DFT results

the transition state of the gas-phase protolysis MoH2Cp2 + (CH3)3CNH2 → MoH((CH3)3CNH)Cp2 + H2 (singlet path) was studied in ωB97X-D3(BJ), where its Mo-H distance (breaking bond) equals 2.51 Å, its Mo-H Mayer bond order (breaking bond) equals 0.81, its H-N distance (breaking bond) equals 1.05 Å, its H-N Mayer bond order (breaking bond) equals 0.85, its Mo-N distance (forming bond) equals 2.23 Å and its Mo-N Mayer bond order (forming bond) equals 0.43.
Within ωB97X-D3(BJ), the transition state of the gas-phase reaction MoH2Cp2 + Si(OOH)(OSiH3)3 → MoH(OOSi(OSiH3)3)Cp2 + H2 (singlet path; second reactant: a molecular model of a hydroperoxide; surface modeled: silica) (remark: another of the model's groups binds in the highest saddle, which may lie too low) is found to have a Mo-H distance (breaking bond) of 2.39 Å, a Mo-H Mayer bond order (breaking bond) of 0.21, a H-O distance (breaking bond) of 1.96 Å, a H-O Mayer bond order (breaking bond) of 0.00, a Mo-O distance (forming bond) of 2.78 Å and a Mo-O Mayer bond order (forming bond) of 0.14.